the aqueous reaction Si(NH2)3(SiH3) + H2O2 → Si(NH2)3(OSiH3) + H2O (undissociated molecules at 1 mol/L in pure water, no explicit solvent) was studied in ωB97M-V/SMD//B3LYP-D4 (remark: checked against only a few measurements), where its reaction free energy at 25 °C equals -547.3 kJ mol⁻¹ and its electronic reaction energy ΔE equals -570.3 kJ mol⁻¹.
the solution-phase reaction H2O + Se(GeH3)(GeH2OH) → SeH(GeH3) + GeH2(OH)2 (solvent: water) (purely implicit solvation in pure water, undissociated molecules at 1 M) was studied in r2SCAN-D4/SMD//B3LYP-D4 (remark: checked against only a few measurements), where its reaction free energy at 25 °C equals 16.7 kJ mol⁻¹.
Within DLPNO-CCSD(T)/CBS//B3LYP-D4 plus ωB97M-V/SMD solvation, the formation of P(O)(OH)2(OCd(OH)(H2O)2) and SeH2 from H3PO4 and Cd(OH)(SeH)(H2O)2 in water (purely implicit solvation in pure water, undissociated molecules at 1 M) (remark: checked against only a few measurements) is found to have a reaction free energy at 25 °C of 11.8 kJ mol⁻¹.
Within DLPNO-CCSD(T)/CBS//B3LYP-D4 plus ωB97M-V/SMD solvation, the solution-phase reaction CH3C(O)OOH + SiF(OH)(GeH3)2 → CH3COOH + SiF(OH)(GeH3)(OGeH3) (solvent: water) (purely implicit solvation in pure water, undissociated molecules at 1 M) (remark: checked against only a few measurements) is found to have a reaction free energy at 25 °C of -482.7 kJ mol⁻¹.
Within ωB97M-V/C-PCM//B3LYP-D4, the solution-phase reaction H2O + Hf(OH)3(NHHfF3) → Hf(OH)3(NH2) + HfF3(OH) (solvent: water) (purely implicit solvation in pure water, undissociated molecules at 1 M) (remark: checked against only a few measurements) is found to have a reaction free energy at 25 °C of -58.6 kJ mol⁻¹.
the solution-phase reaction HF + Si(OH)3(CH2F) → CH3F + SiF(OH)3 (solvent: water) (purely implicit solvation in pure water, undissociated molecules at 1 M) was studied in DLPNO-CCSD(T)/CBS//B3LYP-D4 plus ωB97M-V/SMD solvation (remark: checked against only a few measurements; the continuum hydrates HF too weakly), where its reaction free energy at 25 °C equals -159.1 kJ mol⁻¹.
the solution-phase reaction H2O2 + Si(OSiH3)3(NHSiH3) → SiH3(NH2) + Si(OOH)(OSiH3)3 (solvent: water) (purely implicit solvation in pure water, undissociated molecules at 1 M) was studied in DLPNO-CCSD(T)/CBS//B3LYP-D4 plus ωB97M-V/SMD solvation (remark: checked against only a few measurements), where its reaction free energy at 25 °C equals -11.1 kJ mol⁻¹.
the reaction H2O + [SiF3(SiH2BH3)]⁻ → SiF3(OH) + [SiH3(BH3)]⁻ in aqueous solution (purely implicit solvation in pure water, undissociated molecules at 1 M) was studied in PBE0-D3(BJ)/SMD//B3LYP-D4 (remark: checked against only a few measurements), where its reaction free energy at 25 °C equals -78.7 kJ mol⁻¹.
Within LC-ωPBE-D3(BJ)/SMD//B3LYP-D4, the solution-phase reaction NH2OH + SiH3(GeH3) → GeH2(ONH2)(SiH3) + H2 (solvent: water) (purely implicit solvation in pure water, undissociated molecules at 1 M) (remark: checked against only a few measurements) is found to have a reaction free energy at 25 °C of 18.9 kJ mol⁻¹.
the aqueous reaction C2H12O4Si4 (SMILES C[Si]1(C)O[SiH2]O[SiH2]O[SiH2]O1) + HF → SiF(CH3)2(OSiH2OSiH2OSiH2OH) (undissociated molecules at 1 mol/L in pure water, no explicit solvent) was studied in LC-ωPBE-D3(BJ)/SMD//B3LYP-D4 (remark: checked against only a few measurements; the continuum hydrates HF too weakly), where its reaction free energy at 25 °C equals -4.1 kJ mol⁻¹.
Within ωB97M-V/C-PCM//B3LYP-D4, the reaction between HF and Ga(OH)2(OGaCl2(H2O))(H2O) in water yielding GaFCl2(H2O) and Ga(OH)3(H2O) (purely implicit solvation in pure water, undissociated molecules at 1 M) (remark: checked against only a few measurements) is found to have a reaction free energy at 25 °C of 15.6 kJ mol⁻¹.
Within r2SCAN-D4/SMD//B3LYP-D4, the aqueous reaction HOCl + H16Si10 (SMILES [SiH2]1[SiH]2[SiH2][SiH]3[SiH2][SiH]1[SiH2][SiH]([SiH2]2)[SiH2]3) → HCl + H16OSi10 (SMILES O[SiH]1[SiH]2[SiH2][SiH]3[SiH2][SiH]([SiH2]2)[SiH2][SiH]1[SiH2]3) (purely implicit solvation in pure water, undissociated molecules at 1 M) (remark: checked against only a few measurements) is found to have a reaction free energy at 25 °C of -315.8 kJ mol⁻¹.